First-principles data

An O atom (bonded to 1 In, 1 Ga and 2 Zn; 3.53 Å from the defect) at interstitial H (charge -1; as H on metal; nearest metals Zn at 1.6 Å, Zn at 1.7 Å, Ga at 3.0 Å, Ga at 3.1 Å and Zn at 3.6 Å) in a-InGaZnO (In:Ga:Zn = 1:1:4) was studied in HSE06 on r2SCAN geometries (remark: such values missed their lab check; a learned potential made the glass; usually not the lowest form at this charge), where its quadrupole coupling C_Q of ¹⁷O equals 3.65 MHz. Within HSE06 on r2SCAN geometries, an O atom (bonded to 2 In and 1 Ga at 1.93 to 2.16 Å) in a-InGaZnO (In:Ga:Zn = 3:2:1) (quenched, defect-free, sample ID 4) (remark: such values missed their lab check; a learned potential made the glass; the sign means little, as η is near 1) is found to have a quadrupole coupling C_Q of ¹⁷O of 4.01 MHz. Within HSE06 on r2SCAN geometries, an O atom (bonded to 1 Ga and 2 Zn; 2.80 Å from the defect) at interstitial H (charge -1; as H on metal; nearest metals Ga at 1.6 Å, Zn at 2.2 Å, Ga at 2.5 Å, Zn at 2.9 Å and Zn at 3.0 Å) in amorphous Ga-Zn oxide (Ga:Zn = 1:1) (remark: such values missed their lab check; a learned potential made the glass; usually not the lowest form at this charge) is found to have a quadrupole coupling C_Q of ¹⁷O of 5.33 MHz. An O atom (bonded to 3 Ga; 2.82 Å from the defect) at an O vacancy holding one H (charge +1; as H on metal; the missing O was bonded to 3 Ga; nearest metals Ga at 1.8 Å, Ga at 2.1 Å, Ga at 2.4 Å, Ga at 3.2 Å and Ga at 3.5 Å) in amorphous Ga2O3 was studied in LAK on r2SCAN geometries (remark: such values missed their lab check; a learned potential made the glass), where its quadrupole coupling C_Q of ¹⁷O equals 6.19 MHz. An O atom (bonded to 3 In and 1 Zn; 3.63 Å from the defect) at interstitial H (charge +1; as a hydroxyl; nearest metals Zn at 2.5 Å, In at 2.5 Å, In at 2.8 Å, In at 2.9 Å and Ga at 2.9 Å) in a-InGaZnO (In:Ga:Zn = 3:1:2) was studied in r2SCAN (remark: such values missed their lab check; a learned potential made the glass), where its quadrupole coupling C_Q of ¹⁷O equals -1.49 MHz and its field-gradient asymmetry η equals 0.85. An O atom (bonded to 2 Ga; 3.24 Å from the defect) at an O vacancy holding one H (charge -1; as H on metal; the missing O was bonded to 1 In and 2 Ga; nearest metals Ga at 1.3 Å, Ga at 1.8 Å, In at 2.4 Å, Ga at 3.1 Å and Ga at 3.6 Å) in amorphous In-Ga oxide (In:Ga = 1:5) was studied in LAK on r2SCAN geometries (remark: such values missed their lab check; a learned potential made the glass; the structure isn't a minimum in HSE06; it may ionize in a larger cell; metals trap two of the electrons, and in HSE06 such forms are almost never as stable as charge +1), where its quadrupole coupling C_Q of ¹⁷O equals -4.98 MHz. An O atom (bonded to 1 In and 2 Ga at 1.85 to 2.13 Å) in a-InGaZnO (In:Ga:Zn = 1:4:1) (quenched, defect-free, sample ID 4) was studied in r2SCAN (remark: such values missed their lab check; a learned potential made the glass), where its quadrupole coupling C_Q of ¹⁷O equals 5.50 MHz and its field-gradient asymmetry η equals 0.55. Within r2SCAN, an O atom (bonded to 1 In, 1 Ga and 1 Zn; to 1 In, 1 Ga and 2 Zn without the defect; 2.67 Å from the defect) at an O vacancy holding one H (charge -1; as H on metal; the missing O was bonded to 1 In, 1 Ga and 2 Zn; nearest metals Zn at 1.6 Å, Zn at 1.8 Å, Ga at 2.2 Å, In at 2.3 Å and Zn at 2.6 Å) in a-InGaZnO (In:Ga:Zn = 1:3:6) (remark: such values missed their lab check; a learned potential made the glass; it may ionize in a larger cell; metals trap two of the electrons, and in HSE06 such forms are almost never as stable as charge +1) is found to have a quadrupole coupling C_Q of ¹⁷O of -5.47 MHz and a field-gradient asymmetry η of 0.75. Within r2SCAN, an O atom (bonded to 3 In; 2.33 Å from the defect) at an O vacancy (charge +2; the missing O was bonded to 3 In and 1 Ga; nearest metals In at 2.4 Å, Ga at 2.5 Å, In at 2.5 Å, In at 2.6 Å and Ga at 3.3 Å) in In-Ga-O in the amorphous phase (In:Ga at. ratio 2:1) (remark: such values missed their lab check; a learned potential made the glass; includes a lasting rearrangement of the glass) is found to have a quadrupole coupling C_Q of ¹⁷O of 6.73 MHz and a field-gradient asymmetry η of 0.22. Within r2SCAN, an O atom (bonded to 3 Ga; to 2 Ga and 1 Zn without the defect; 3.95 Å from the defect) at interstitial H (charge +1; as a hydroxyl; nearest metals Ga at 2.5 Å, Ga at 2.6 Å, Ga at 2.6 Å, Ga at 2.7 Å and Ga at 3.3 Å) in Ga-Zn-O in the amorphous phase (Ga:Zn at. ratio 5:1) (remark: such values missed their lab check; a learned potential made the glass; includes a lasting rearrangement of the glass) is found to have a quadrupole coupling C_Q of ¹⁷O of 5.15 MHz and a field-gradient asymmetry η of 0.27. Within LAK on r2SCAN geometries, an O atom (bonded to 3 Ga; 3.94 Å from the defect) at interstitial H (charge +1; as a hydroxyl; nearest metals Zn at 2.3 Å, Ga at 2.3 Å, Zn at 2.8 Å, Ga at 2.9 Å and Ga at 3.0 Å) in a-InGaZnO (In:Ga:Zn = 1:3:2) (remark: such values missed their lab check; a learned potential made the glass; includes a lasting rearrangement of the glass) is found to have a quadrupole coupling C_Q of ¹⁷O of 6.07 MHz. An O atom (bonded to 3 In and 1 Zn; 3.36 Å from the defect) at an O vacancy with one H 2.8 Å away (charge -1; as H on metal; the missing O was bonded to 3 In; the metals nearest to the vacant site are In at 1.5 Å, In at 1.9 Å, In at 2.3 Å, In at 2.8 Å and In at 3.4 Å) in In-Zn-O in the amorphous phase (In:Zn at. ratio 5:1) was studied in HSE06 on r2SCAN geometries (remark: such values missed their lab check; a learned potential made the glass; metals trap two of the electrons, and in HSE06 such forms are almost never as stable as charge +1; the sign means little, as η is near 1), where its quadrupole coupling C_Q of ¹⁷O equals -2.31 MHz. An O atom (bonded to 1 In, 1 Ga and 1 Zn; 3.16 Å from the defect) at interstitial H (charge +1; as a hydroxyl; nearest metals Zn at 2.4 Å, Ga at 2.6 Å, Zn at 2.6 Å, Zn at 2.7 Å and In at 2.8 Å) in a-InGaZnO (In:Ga:Zn = 5:1:6) was studied in r2SCAN (remark: such values missed their lab check; a learned potential made the glass), where its quadrupole coupling C_Q of ¹⁷O equals 3.37 MHz and its field-gradient asymmetry η equals 0.48. An O atom (bonded to 2 In and 1 Ga; 3.43 Å from the defect) at interstitial H (charge -1; as a hydroxyl; nearest metals Ga at 2.3 Å, Ga at 2.4 Å, Ga at 2.6 Å, Ga at 3.0 Å and In at 3.3 Å) in In-Ga-O in the amorphous phase (In:Ga at. ratio 1:2) was studied in HSE06 on r2SCAN geometries (remark: such values missed their lab check; a learned potential made the glass; metals trap two of the electrons, and in HSE06 such forms are almost never as stable as charge +1), where its quadrupole coupling C_Q of ¹⁷O equals 5.03 MHz. An O atom (bonded to 3 In and 1 Ga; 3.07 Å from the defect) at an O vacancy (charge +2; the missing O was bonded to 3 In and 1 Ga; nearest metals In at 2.0 Å, In at 2.1 Å, Ga at 2.3 Å, In at 2.5 Å and Ga at 3.3 Å) in In-Ga-O in the amorphous phase (In:Ga at. ratio 1:1) was studied in r2SCAN (remark: such values missed their lab check; a learned potential made the glass), where its quadrupole coupling C_Q of ¹⁷O equals -2.68 MHz and its field-gradient asymmetry η equals 0.21. Within HSE06 on r2SCAN geometries, an O atom (bonded to 2 In and 2 Zn; 2.67 Å from the defect) at an O vacancy (charge +2; the missing O was bonded to 2 Ga and 1 Zn; nearest metals Zn at 2.2 Å, In at 2.5 Å, Ga at 2.7 Å, Ga at 3.0 Å and Zn at 3.2 Å) in a-InGaZnO (In:Ga:Zn = 2:3:1) (remark: such values missed their lab check; a learned potential made the glass) is found to have a quadrupole coupling C_Q of ¹⁷O of 4.05 MHz.